When vacancy-mediated migration of Y in Ni3Si (No. 221) (on Ni's site, paired with a vacancy of Ni) is calculated with RPBE on r2SCAN geometries (remark: not checked against measurements; activation energies built on it missed their lab check), the migration barrier in all three dimensions is 1.83 eV and the highest saddle-point energy for solute jumps, relative to the most stable solute–vacancy pair is 1.83 eV. We ran RPBE on diffusion of the pair of substitutional Sb and a vacancy on Si sites along the Σ3 (111)[1-10] symmetric tilt grain boundary in fluorite NiSi2 (remark: not checked against measurements) and found that its [1-10] migration barrier is 1.82 eV, its [11-2] migration barrier is 1.82 eV, its lowest activation energy for migration along the boundary minus that in the bulk is 0.46 eV and its migration barrier in the easiest direction minus the bulk's, plus the segregation energy is 0.04 eV. When diffusion of the pair of substitutional P and a vacancy on Rh sites along the Σ5 (310)[001] symmetric tilt grain boundary in CsCl-type RhAl is calculated with RPBE (remark: not checked against measurements; a path might leave an antisite behind), the [1-30] migration barrier is 3.90 eV, the lowest activation energy for migration along the boundary minus that in the bulk is -1.33 eV and the migration barrier in the easiest direction minus the bulk's, plus the segregation energy is -3.78 eV. When diffusion of the interstitial O along the coincidence interface of RuAl(110) with O-terminated α-quartz SiO2(0001) (matched at 10:6 surface cells, rotated by 0°, SiO2 strained by 1.1% and -1%) is calculated with PBEsol (remark: the same calculation in r2SCAN missed its lab check; an idealized interface; not relaxed in its magnetic state; the interface was relaxed in a higher electronic state), the [001] migration barrier is 2.35 eV, the [1-10] migration barrier is 2.03 eV, the lowest activation energy for migration along the boundary minus that in the bulk is 0.65 eV and the migration barrier in the easiest direction minus the bulk's, plus the segregation energy is -2.50 eV. We ran optB86b-vdW on r2SCAN geometries on interstitial Fe (Fe(i)) diffusion in AlV2C (No. 194) (remark: not checked against measurements) and found that its in-plane migration barrier, (001) plane is 0.25 eV, its upper bound on the barrier to 3D long-range migration, Em is 4.33 eV and its dissolution energy of Fe at the rate-limiting saddle point (reference: bulk iron) is 3.02 eV. We ran RPBE on r2SCAN geometries on vacancy-mediated migration of Ni in Ag (No. 225) (on Ag's site, paired with a vacancy of Ag) (remark: not checked against measurements) and found that its migration barrier in all three dimensions is 0.92 eV, its highest saddle-point energy for solute jumps, relative to the most stable solute–vacancy pair is 0.92 eV and its vacancy–solute binding energy, positive for attraction is 0.01 eV. We ran optB86b-vdW on r2SCAN geometries on interstitial Li (Li(i)) diffusion in Hf (No. 194) (remark: not checked against measurements; activation energies built on it missed their lab check) and found that its migration barrier Em (∥ [001]) is 0.20 eV and its migration barrier in all three dimensions is 0.60 eV. We ran RPBE on r2SCAN geometries on vacancy-mediated migration of Y in MoSi2 (No. 139) (on Mo's site, paired with a vacancy of Mo) (remark: not checked against measurements; an upper bound; activation energies built on it missed their lab check) and found that its in-plane migration barrier, (001) plane is 5.33 eV, its upper bound on the barrier to 3D long-range migration, Em is 8.04 eV and its highest saddle-point energy for solute jumps, relative to the most stable solute–vacancy pair is 5.33 eV. When vacancy-mediated migration of Os in NbC (No. 225) (on C's site, paired with a vacancy of C) is calculated with RPBE on r2SCAN geometries (remark: not checked against measurements; the ideal crystal is unstable in this method; activation energies built on it missed their lab check), the migration barrier in all three dimensions is 2.09 eV and the highest saddle-point energy for solute jumps, relative to the most stable solute–vacancy pair is 0.88 eV. We ran RPBE on diffusion of the interstitial C along the coincidence interface of RuAl(110) with Ti-terminated TiN(111) (matched at 13:21 surface cells, rotated by 11.3°, TiN strained by 1.7% and -1.2%) (remark: the same calculation in r2SCAN missed its lab check; an idealized interface) and found that its [001] migration barrier is 2.24 eV, its [1-10] migration barrier is 2.24 eV, its lowest activation energy for migration along the boundary minus that in the bulk is 0.69 eV and its migration barrier in the easiest direction minus the bulk's, plus the segregation energy is -0.95 eV. We ran r2SCAN on diffusion of the pair of substitutional Mg and a vacancy on Al sites along the Σ5 (310)[001] symmetric tilt grain boundary in θ-CuAl2 (remark: not checked against measurements) and found that its [001] migration barrier is 1.33 eV, its [1-30] migration barrier is 2.12 eV, its lowest activation energy for migration along the boundary minus that in the bulk is 0.30 eV and its migration barrier in the easiest direction minus the bulk's, plus the segregation energy is -0.41 eV. We ran r2SCAN on Mg migration by the vacancy mechanism in Ta2AlC (P63/mmc) (on Al's site, paired with a vacancy of Al) (remark: not checked against measurements; activation energies built on it missed their lab check) and found that its in-plane migration barrier, (001) plane is 0.87 eV and its highest saddle-point energy for solute jumps, relative to the most stable solute–vacancy pair is 0.87 eV. We ran HSE06 on diffusion of Ca-site Sn via Ca vacancies in cubic CaF2 (path: the lowest for long-range travel, charge 0) (remark: not checked against measurements) and found that its diffusion energy barrier is 1.69 eV. When diffusion of the interstitial B in bulk CsCl-type RuAl is calculated with RPBE (remark: not checked against measurements), the energy barrier for migration is 1.29 eV. We ran optB86b-vdW on r2SCAN geometries on interstitial Cr (Cr(i)) diffusion in TiSi2 (No. 70) (axes a < b < c) (remark: not checked against measurements; a lower path may be missing) and found that its migration barrier Em (∥ [1-10]) is 0.55 eV, its migration barrier in all three dimensions is 0.64 eV and its dissolution energy of Cr at the rate-limiting saddle point (reference: bulk chromium) is 3.21 eV. We ran r2SCAN on diffusion of the interstitial C along the coincidence interface of tetragonal MoSi2(110) with Ru(0001) (matched at 7:19 surface cells, rotated by 4.2°, Ru strained by 1.6% and 1.3%) (remark: this method missed its lab check; an idealized interface) and found that its [-111] migration barrier is 1.45 eV, its migration energy barrier for the in-plane direction perpendicular to [-111] is 1.45 eV, its lowest activation energy for migration along the boundary minus that in the bulk is 0.93 eV and its migration barrier in the easiest direction minus the bulk's, plus the segregation energy is -2.58 eV.